formula  symmetry  functional  remark  computed bandgap [eV]
Nd2PdO4  I4/mmm  HSE06 hybrid DFT  4f levels left out  0.60
Br3 Cs2 F2 In1  P4/mmm  HSE06 hybrid DFT  -  4.02